DFT results

alpha-OsP4 [P21/c] (temperature: 300) was studied in r²SCAN, where its LTC in the direction of easiest heat flow at room temperature from the phonon Boltzmann equation at the r2SCAN level equals 25.45 W m⁻¹ K⁻¹, its κL (avg., isotopically pure, 300 K, r2SCAN-BTE) equals 21.64 W m⁻¹ K⁻¹, its r2SCAN BTE 4ph share of heat-carrying phonon scattering at room temperature equals 2 % and its Λ at κ_cum/κL = 0.5 (r2SCAN phonon BTE, 300 K) equals 168.7 nm.
Within r²SCAN, TbCuS2 [P21/c] is found to have a LTC in the direction of easiest heat flow at room temperature from the phonon Boltzmann equation at the r2SCAN level of 2.32 W m⁻¹ K⁻¹, a Λ at κ_cum/κL = 0.5 (r2SCAN phonon BTE, 300 K) of 39.5 nm, a κL (avg., isotopically pure, 300 K, r2SCAN-BTE) of 2.06 W m⁻¹ K⁻¹ and a r2SCAN BTE 4ph share of heat-carrying phonon scattering at room temperature of 16 %.
Ba2P7Cl [P21/m] (temperature: 300) was studied in r2SCAN+rVV10, where its LTC in the direction of easiest heat flow at room temperature from the phonon Boltzmann equation at the r2SCAN level equals 0.60 W m⁻¹ K⁻¹, its smallest principal value of the lattice thermal conductivity tensor at room temperature from the Boltzmann transport equation with r²SCAN equals 0.48 W m⁻¹ K⁻¹, its lattice thermal conductivity anisotropy ratio κ_max/κ_min at room temperature (BTE, r2SCAN) equals 1.26, its κL (avg., isotopically pure, 300 K, r2SCAN-BTE) equals 0.53 W m⁻¹ K⁻¹, its mode-averaged phonon linewidth normalized by frequency at room temperature in r2SCAN with van der Waals corrections equals 6.0 % and its proportion of κ_lat due to interband phonon tunnelling at room temperature (r2SCAN with vdW interactions) equals 24 %.
Cs2Ge2Se5 [C2/c] (temperature: 300) was studied in r2SCAN+rVV10, where its LTC in the direction of easiest heat flow at room temperature from the phonon Boltzmann equation at the r2SCAN level equals 0.34 W m⁻¹ K⁻¹, its κL (avg., isotopically pure, 300 K, r2SCAN-BTE) equals 0.27 W m⁻¹ K⁻¹, its r2SCAN BTE 4ph share of heat-carrying phonon scattering at room temperature equals 15 % and its Λ at κ_cum/κL = 0.5 (r2SCAN phonon BTE, 300 K) equals 11.4 nm.
Within r²SCAN, Cs3CuGe4 [Pmmn] (temperature: 300) is found to have a LTC in the direction of easiest heat flow at room temperature from the phonon Boltzmann equation at the r2SCAN level of 0.87 W m⁻¹ K⁻¹, a smallest principal value of the lattice thermal conductivity tensor at room temperature from the Boltzmann transport equation with r²SCAN of 0.31 W m⁻¹ K⁻¹, a lattice thermal conductivity anisotropy ratio κ_max/κ_min at room temperature (BTE, r2SCAN) of 2.80, a κL (avg., isotopically pure, 300 K, r2SCAN-BTE) of 0.53 W m⁻¹ K⁻¹, a mean relative phonon linewidth at room temperature (r2SCAN) of 5.2 % and a relative coherence contribution to the lattice thermal conductivity at room temperature (r2SCAN) of 16 %.
palladium dioxide (PdO2) [Pnnm] (temperature: 300) was studied in r²SCAN, where its LTC in the direction of easiest heat flow at room temperature from the phonon Boltzmann equation at the r2SCAN level equals 138.88 W m⁻¹ K⁻¹, its lowest directional κL at room temperature (r2SCAN) equals 77.36 W m⁻¹ K⁻¹, its r2SCAN anisotropy ratio (max/min) of the lattice thermal conductivity κL at room temperature equals 1.8, its κL (avg., isotopically pure, 300 K, r2SCAN-BTE) equals 110.70 W m⁻¹ K⁻¹, its mean relative phonon linewidth at room temperature (r2SCAN) equals 0.3 % and its proportion of κL due to wave-like phonon tunnelling at room temperature (Boltzmann equation, r2SCAN) equals 0.0 %.
RbCdSb [P213] (temperature: 300) was studied in r²SCAN, where its LTC in the direction of easiest heat flow at room temperature from the phonon Boltzmann equation at the r2SCAN level equals 0.68 W m⁻¹ K⁻¹, its smallest principal value of the lattice thermal conductivity tensor at room temperature from the Boltzmann transport equation with r²SCAN equals 0.68 W m⁻¹ K⁻¹, its lattice thermal conductivity anisotropy ratio κ_max/κ_min at room temperature (BTE, r2SCAN) equals 1.00, its κL (avg., isotopically pure, 300 K, r2SCAN-BTE) equals 0.68 W m⁻¹ K⁻¹, its mean relative phonon linewidth at room temperature (BTE, r2SCAN) equals 3.4 % and its proportion of κL due to wave-like phonon tunnelling at room temperature (Boltzmann equation, r2SCAN) equals 12 %.
CaAl2As2 [P6_3/mmc] (temperature: 300, grain: 50) was studied in r2SCAN+rVV10, where its LTC in the direction of easiest heat flow at room temperature from the phonon Boltzmann equation at the r2SCAN level equals 13.43 W m⁻¹ K⁻¹, its κL (avg., isotopically pure, 300 K, r2SCAN-BTE) equals 12.32 W m⁻¹ K⁻¹, its r2SCAN BTE 4ph share of heat-carrying phonon scattering at room temperature equals 7 %, its Λ at κ_cum/κL = 0.5 (r2SCAN phonon BTE, 300 K) equals 55.0 nm and its r²SCAN+vdW ratio κph(50 nm grains)/κph(bulk) at room temperature equals 49 %.
Cs4CuAgP2 [C2/m] (temperature: 300) was studied in r²SCAN, where its LTC in the direction of easiest heat flow at room temperature from the phonon Boltzmann equation at the r2SCAN level equals 0.75 W m⁻¹ K⁻¹, its smallest principal value of the lattice thermal conductivity tensor at room temperature from the Boltzmann transport equation with r²SCAN equals 0.57 W m⁻¹ K⁻¹, its lattice thermal conductivity anisotropy ratio κ_max/κ_min at room temperature (BTE, r2SCAN) equals 1.34, its κL (avg., isotopically pure, 300 K, r2SCAN-BTE) equals 0.65 W m⁻¹ K⁻¹, its mean relative phonon linewidth at room temperature (r2SCAN) equals 5.1 % and its relative coherence contribution to the lattice thermal conductivity at room temperature (r2SCAN) equals 19 %.
NaZnInTe3 [Cc] (temperature: 300) was studied in r²SCAN, where its LTC in the direction of easiest heat flow at room temperature from the phonon Boltzmann equation at the r2SCAN level equals 1.05 W m⁻¹ K⁻¹, its κL (avg., isotopically pure, 300 K, r2SCAN-BTE) equals 0.98 W m⁻¹ K⁻¹, its r2SCAN BTE 4ph share of heat-carrying phonon scattering at room temperature equals 26 % and its Λ at κ_cum/κL = 0.5 (r2SCAN phonon BTE, 300 K) equals 23.1 nm.
LuAlCO [P3m1] (temperature: 300) was studied in r²SCAN, where its LTC in the direction of easiest heat flow at room temperature from the phonon Boltzmann equation at the r2SCAN level equals 24.98 W m⁻¹ K⁻¹, its smallest principal value of the lattice thermal conductivity tensor at room temperature from the Boltzmann transport equation with r²SCAN equals 20.40 W m⁻¹ K⁻¹, its lattice thermal conductivity anisotropy ratio κ_max/κ_min at room temperature (BTE, r2SCAN) equals 1.22, its κL (avg., isotopically pure, 300 K, r2SCAN-BTE) equals 23.47 W m⁻¹ K⁻¹, its mean relative phonon linewidth at room temperature (BTE, r2SCAN) equals 1.0 % and its proportion of κL due to wave-like phonon tunnelling at room temperature (Boltzmann equation, r2SCAN) equals 0.0 %.
Within r²SCAN, cubic potassium tantalum oxide (temperature: 300) is found to have a LTC in the direction of easiest heat flow at room temperature from the phonon Boltzmann equation at the r2SCAN level of 9.66 W m⁻¹ K⁻¹, a smallest principal value of the lattice thermal conductivity tensor at room temperature from the Boltzmann transport equation with r²SCAN of 9.66 W m⁻¹ K⁻¹, a lattice thermal conductivity anisotropy ratio κ_max/κ_min at room temperature (BTE, r2SCAN) of 1.00, a κL (avg., isotopically pure, 300 K, r2SCAN-BTE) of 9.72 W m⁻¹ K⁻¹, a mean relative phonon linewidth at room temperature (r2SCAN) of 2.7 % and a Λ at κ_cum/κL = 0.5 (r2SCAN phonon BTE, 300 K) of 5.6 nm.
Within r²SCAN, TaFeAs [F-43m] (temperature: 300) is found to have a LTC in the direction of easiest heat flow at room temperature from the phonon Boltzmann equation at the r2SCAN level of 27.62 W m⁻¹ K⁻¹, a smallest principal value of the lattice thermal conductivity tensor at room temperature from the Boltzmann transport equation with r²SCAN of 27.62 W m⁻¹ K⁻¹, a lattice thermal conductivity anisotropy ratio κ_max/κ_min at room temperature (BTE, r2SCAN) of 1.00, a κL (avg., isotopically pure, 300 K, r2SCAN-BTE) of 27.66 W m⁻¹ K⁻¹, a mean relative phonon linewidth at room temperature (BTE, r2SCAN) of 0.5 % and a proportion of κL due to wave-like phonon tunnelling at room temperature (Boltzmann equation, r2SCAN) of 0.0 %.
Within r²SCAN, Ag2BeSiO4 [C222] (temperature: 300) is found to have a LTC in the direction of easiest heat flow at room temperature from the phonon Boltzmann equation at the r2SCAN level of 35.30 W m⁻¹ K⁻¹, a κL (avg., isotopically pure, 300 K, r2SCAN-BTE) of 28.87 W m⁻¹ K⁻¹, a r2SCAN BTE 4ph share of heat-carrying phonon scattering at room temperature of 13 % and a Λ at κ_cum/κL = 0.5 (r2SCAN phonon BTE, 300 K) of 31.4 nm.
2H-CuInO2 [P63/mmc] (temperature: 300) was studied in r²SCAN, where its LTC in the direction of easiest heat flow at room temperature from the phonon Boltzmann equation at the r2SCAN level equals 38.78 W m⁻¹ K⁻¹, its smallest principal value of the lattice thermal conductivity tensor at room temperature from the Boltzmann transport equation with r²SCAN equals 25.21 W m⁻¹ K⁻¹, its lattice thermal conductivity anisotropy ratio κ_max/κ_min at room temperature (BTE, r2SCAN) equals 1.54, its κL (avg., isotopically pure, 300 K, r2SCAN-BTE) equals 30.49 W m⁻¹ K⁻¹, its mean relative phonon linewidth at room temperature (BTE, r2SCAN) equals 1.1 % and its proportion of κL due to wave-like phonon tunnelling at room temperature (Boltzmann equation, r2SCAN) equals 1 %.
RbSrBiO3 [P6_3] (temperature: 300) was studied in r²SCAN, where its LTC in the direction of easiest heat flow at room temperature from the phonon Boltzmann equation at the r2SCAN level equals 1.28 W m⁻¹ K⁻¹, its smallest principal value of the lattice thermal conductivity tensor at room temperature from the Boltzmann transport equation with r²SCAN equals 1.04 W m⁻¹ K⁻¹, its lattice thermal conductivity anisotropy ratio κ_max/κ_min at room temperature (BTE, r2SCAN) equals 1.23, its κL (avg., isotopically pure, 300 K, r2SCAN-BTE) equals 1.12 W m⁻¹ K⁻¹, its mean relative phonon linewidth at room temperature (BTE, r2SCAN) equals 6.0 % and its proportion of κL due to wave-like phonon tunnelling at room temperature (Boltzmann equation, r2SCAN) equals 28 %.
Within r²SCAN, Th2N2Se [P-3m1] (temperature: 300) is found to have a LTC in the direction of easiest heat flow at room temperature from the phonon Boltzmann equation at the r2SCAN level of 19.05 W m⁻¹ K⁻¹, a smallest principal value of the lattice thermal conductivity tensor at room temperature from the Boltzmann transport equation with r²SCAN of 7.95 W m⁻¹ K⁻¹, a lattice thermal conductivity anisotropy ratio κ_max/κ_min at room temperature (BTE, r2SCAN) of 2.40, a κL (avg., isotopically pure, 300 K, r2SCAN-BTE) of 15.66 W m⁻¹ K⁻¹, a mean relative phonon linewidth at room temperature (BTE, r2SCAN) of 0.7 % and a proportion of κL due to wave-like phonon tunnelling at room temperature (Boltzmann equation, r2SCAN) of 0.0 %.
NaRhS2 [R-3m] (temperature: 300) was studied in r²SCAN, where its LTC in the direction of easiest heat flow at room temperature from the phonon Boltzmann equation at the r2SCAN level equals 13.32 W m⁻¹ K⁻¹, its κL (avg., isotopically pure, 300 K, r2SCAN-BTE) equals 9.84 W m⁻¹ K⁻¹, its r2SCAN BTE 4ph share of heat-carrying phonon scattering at room temperature equals 12 % and its Λ at κ_cum/κL = 0.5 (r2SCAN phonon BTE, 300 K) equals 32.6 nm.
GaRhO3 [R3c] (temperature: 300) was studied in r²SCAN, where its LTC in the direction of easiest heat flow at room temperature from the phonon Boltzmann equation at the r2SCAN level equals 25.12 W m⁻¹ K⁻¹, its κL (avg., isotopically pure, 300 K, r2SCAN-BTE) equals 24.05 W m⁻¹ K⁻¹, its r2SCAN BTE 4ph share of heat-carrying phonon scattering at room temperature equals 4 % and its Λ at κ_cum/κL = 0.5 (r2SCAN phonon BTE, 300 K) equals 106.3 nm.
NaReN2 [P6_3/mmc] (temperature: 300) was studied in r²SCAN, where its LTC in the direction of easiest heat flow at room temperature from the phonon Boltzmann equation at the r2SCAN level equals 101.64 W m⁻¹ K⁻¹, its lowest directional κL at room temperature (r2SCAN) equals 9.39 W m⁻¹ K⁻¹, its r2SCAN anisotropy ratio (max/min) of the lattice thermal conductivity κL at room temperature equals 10.8, its κL (avg., isotopically pure, 300 K, r2SCAN-BTE) equals 72.25 W m⁻¹ K⁻¹, its mean relative phonon linewidth at room temperature (r2SCAN) equals 0.5 % and its r2SCAN BTE 4ph share of heat-carrying phonon scattering at room temperature equals 10 %.
Within r²SCAN, Sm2OSF2 [P63/m] (temperature: 300) is found to have a LTC in the direction of easiest heat flow at room temperature from the phonon Boltzmann equation at the r2SCAN level of 6.90 W m⁻¹ K⁻¹, a κL (avg., isotopically pure, 300 K, r2SCAN-BTE) of 3.92 W m⁻¹ K⁻¹, a r2SCAN BTE 4ph share of heat-carrying phonon scattering at room temperature of 3 % and a Λ at κ_cum/κL = 0.5 (r2SCAN phonon BTE, 300 K) of 31.2 nm.
MgCrO4 [Cmcm] (temperature: 300) was studied in r²SCAN, where its LTC in the direction of easiest heat flow at room temperature from the phonon Boltzmann equation at the r2SCAN level equals 13.51 W m⁻¹ K⁻¹, its lowest directional κL at room temperature (r2SCAN) equals 7.41 W m⁻¹ K⁻¹, its r2SCAN anisotropy ratio (max/min) of the lattice thermal conductivity κL at room temperature equals 1.8, its κL (avg., isotopically pure, 300 K, r2SCAN-BTE) equals 9.80 W m⁻¹ K⁻¹, its mean relative phonon linewidth at room temperature (r2SCAN) equals 1.5 % and its proportion of κL due to wave-like phonon tunnelling at room temperature (Boltzmann equation, r2SCAN) equals 3 %.
samarium(III) telluride (Sm2Te3) [Pnma] (temperature: 300) was studied in r²SCAN, where its LTC in the direction of easiest heat flow at room temperature from the phonon Boltzmann equation at the r2SCAN level equals 2.20 W m⁻¹ K⁻¹, its κL (avg., isotopically pure, 300 K, r2SCAN-BTE) equals 1.72 W m⁻¹ K⁻¹, its r2SCAN BTE 4ph share of heat-carrying phonon scattering at room temperature equals 8 % and its Λ at κ_cum/κL = 0.5 (r2SCAN phonon BTE, 300 K) equals 13.4 nm.
zinc-blende gallium(III) arsenide [F-43m] was studied in r²SCAN, where its LTC in the direction of easiest heat flow at room temperature from the phonon Boltzmann equation at the r2SCAN level equals 44.24 W m⁻¹ K⁻¹, its Λ at κ_cum/κL = 0.5 (r2SCAN phonon BTE, 300 K) equals 181.4 nm, its κL (avg., isotopically pure, 300 K, r2SCAN-BTE) equals 45.27 W m⁻¹ K⁻¹, its r2SCAN BTE 4ph share of heat-carrying phonon scattering at room temperature equals 10 %, its r2SCAN-BTE κl ∥ a at room temperature equals 44.24 W m⁻¹ K⁻¹ and its κL along b at room temperature (r2SCAN, phonon BTE) equals 44.24 W m⁻¹ K⁻¹. Experiment gives it a thermal conductivity of 46 W/(m K) (typical value).
Within r²SCAN, Na2TiTeO6 [R3] (temperature: 300) is found to have a LTC in the direction of easiest heat flow at room temperature from the phonon Boltzmann equation at the r2SCAN level of 7.48 W m⁻¹ K⁻¹, a lowest directional κL at room temperature (r2SCAN) of 2.74 W m⁻¹ K⁻¹, a r2SCAN anisotropy ratio (max/min) of the lattice thermal conductivity κL at room temperature of 2.7, a κL (avg., isotopically pure, 300 K, r2SCAN-BTE) of 5.94 W m⁻¹ K⁻¹, a mean relative phonon linewidth at room temperature (r2SCAN) of 1.8 % and a proportion of κL due to wave-like phonon tunnelling at room temperature (Boltzmann equation, r2SCAN) of 4 %.
lithium orthovanadate (Li3VO4) [P6_3mc] (temperature: 300) was studied in r²SCAN, where its LTC in the direction of easiest heat flow at room temperature from the phonon Boltzmann equation at the r2SCAN level equals 20.49 W m⁻¹ K⁻¹, its smallest principal value of the lattice thermal conductivity tensor at room temperature from the Boltzmann transport equation with r²SCAN equals 13.67 W m⁻¹ K⁻¹, its lattice thermal conductivity anisotropy ratio κ_max/κ_min at room temperature (BTE, r2SCAN) equals 1.50, its κL (avg., isotopically pure, 300 K, r2SCAN-BTE) equals 16.19 W m⁻¹ K⁻¹, its mean relative phonon linewidth at room temperature (BTE, r2SCAN) equals 1.2 % and its proportion of κL due to wave-like phonon tunnelling at room temperature (Boltzmann equation, r2SCAN) equals 3 %.
Within r²SCAN, PbSn2O6 [Cm] (temperature: 300) is found to have a LTC in the direction of easiest heat flow at room temperature from the phonon Boltzmann equation at the r2SCAN level of 25.38 W m⁻¹ K⁻¹, a lowest directional κL at room temperature (r2SCAN) of 8.37 W m⁻¹ K⁻¹, a r2SCAN anisotropy ratio (max/min) of the lattice thermal conductivity κL at room temperature of 3.0, a κL (avg., isotopically pure, 300 K, r2SCAN-BTE) of 15.07 W m⁻¹ K⁻¹, a mean relative phonon linewidth at room temperature (r2SCAN) of 1.1 % and a proportion of κL due to wave-like phonon tunnelling at room temperature (Boltzmann equation, r2SCAN) of 1 %.
La2ThO4Te [P4/mmm] (temperature: 300) was studied in r²SCAN, where its LTC in the direction of easiest heat flow at room temperature from the phonon Boltzmann equation at the r2SCAN level equals 8.42 W m⁻¹ K⁻¹, its lowest directional κL at room temperature (r2SCAN) equals 3.24 W m⁻¹ K⁻¹, its r2SCAN anisotropy ratio (max/min) of the lattice thermal conductivity κL at room temperature equals 2.6, its κL (avg., isotopically pure, 300 K, r2SCAN-BTE) equals 6.77 W m⁻¹ K⁻¹, its mean relative phonon linewidth at room temperature (r2SCAN) equals 1.9 % and its r2SCAN BTE 4ph share of heat-carrying phonon scattering at room temperature equals 6 %.
Within r²SCAN, BaPdF4 [I4/mcm] (temperature: 300) is found to have a LTC in the direction of easiest heat flow at room temperature from the phonon Boltzmann equation at the r2SCAN level of 3.25 W m⁻¹ K⁻¹, a smallest principal value of the lattice thermal conductivity tensor at room temperature from the Boltzmann transport equation with r²SCAN of 2.34 W m⁻¹ K⁻¹, a lattice thermal conductivity anisotropy ratio κ_max/κ_min at room temperature (BTE, r2SCAN) of 1.39, a κL (avg., isotopically pure, 300 K, r2SCAN-BTE) of 2.65 W m⁻¹ K⁻¹, a mean relative phonon linewidth at room temperature (r2SCAN) of 5.2 % and a proportion of κL due to wave-like phonon tunnelling at room temperature (Boltzmann equation, r2SCAN) of 10 %.
TiPtSi [F-43m] (temperature: 300) was studied in r²SCAN, where its LTC in the direction of easiest heat flow at room temperature from the phonon Boltzmann equation at the r2SCAN level equals 28.95 W m⁻¹ K⁻¹, its smallest principal value of the lattice thermal conductivity tensor at room temperature from the Boltzmann transport equation with r²SCAN equals 28.95 W m⁻¹ K⁻¹, its lattice thermal conductivity anisotropy ratio κ_max/κ_min at room temperature (BTE, r2SCAN) equals 1.00, its κL (avg., isotopically pure, 300 K, r2SCAN-BTE) equals 30.28 W m⁻¹ K⁻¹, its mean relative phonon linewidth at room temperature (BTE, r2SCAN) equals 0.4 % and its proportion of κL due to wave-like phonon tunnelling at room temperature (Boltzmann equation, r2SCAN) equals 1 %.
LuCuO2 [R-3m] (temperature: 300) was studied in r²SCAN, where its LTC in the direction of easiest heat flow at room temperature from the phonon Boltzmann equation at the r2SCAN level equals 22.54 W m⁻¹ K⁻¹, its smallest principal value of the lattice thermal conductivity tensor at room temperature from the Boltzmann transport equation with r²SCAN equals 19.74 W m⁻¹ K⁻¹, its lattice thermal conductivity anisotropy ratio κ_max/κ_min at room temperature (BTE, r2SCAN) equals 1.14, its κL (avg., isotopically pure, 300 K, r2SCAN-BTE) equals 20.87 W m⁻¹ K⁻¹, its mean relative phonon linewidth at room temperature (BTE, r2SCAN) equals 1.5 % and its proportion of κL due to wave-like phonon tunnelling at room temperature (Boltzmann equation, r2SCAN) equals 0.0 %.
BaHo2O4 [Pnma] (temperature: 300) was studied in r²SCAN, where its LTC in the direction of easiest heat flow at room temperature from the phonon Boltzmann equation at the r2SCAN level equals 9.66 W m⁻¹ K⁻¹, its κL (avg., isotopically pure, 300 K, r2SCAN-BTE) equals 6.18 W m⁻¹ K⁻¹, its r2SCAN BTE 4ph share of heat-carrying phonon scattering at room temperature equals 4 %, its Λ at κ_cum/κL = 0.5 (r2SCAN phonon BTE, 300 K) equals 34.5 nm, its r2SCAN-BTE κl ∥ a at room temperature equals 4.89 W m⁻¹ K⁻¹ and its κL along b at room temperature (r2SCAN, phonon BTE) equals 9.66 W m⁻¹ K⁻¹.